First-principles data

Within MS2, Ta3In (space group P4/mmm) (+1.2% biaxial strain in the (100) plane) is found to have a mean density of states in a window of roughly ±0.2 eV centred on E_F of 0.547 states/eV per atom, an average band velocity magnitude at E_F of 3.681 10⁵ m/s, a total energy per atom referenced to zero strain of 3.784 meV atom⁻¹ and a mean in-plane normal stress in the tension-positive convention of 2.762 GPa.
Sr2RuGa (space group #160) (+1.5% biaxial strain in (0001), no Poisson relaxation) was studied in MS-PBEl, where its mean density of states in a window of roughly ±0.2 eV centred on E_F equals 0.821 states/eV per atom, its average band velocity magnitude at E_F equals 3.706 10⁵ m/s, its total energy per atom referenced to zero strain equals 4.318 meV atom⁻¹ and its mean in-plane normal stress in the tension-positive convention equals 1.441 GPa.
Within rVV10, Zr2S2SeTe (space group #156) (same cell size and shape as Pt2S2SeTe) is found to have a frequency of the lowest Γ-point optical mode (negative values denote imaginary frequencies) of 65.29 cm-1.
RhAs2 (space group #14) was studied in PBEsol, where its V/N equals 17.2 Å³/atom.
zinc-blende GaP was studied in AFQMC, where its cohesive energy equals 3.757 eV atom⁻¹. As measured, it has a cohesive energy of 3.56 eV per atom (bulk 3D crystal).
Pb4SSe2Te (space group #160) was studied in HISS+SOC, where its computed band-gap energy equals 0.34 eV.
Within HISS, Na2BaSiS4 (space group #121) is found to have a computed minimum direct energy gap of 4.412 eV.
In5P2As2Sb (space group Cm) was studied in HSE06, where its computed band-gap energy equals 0.45 eV.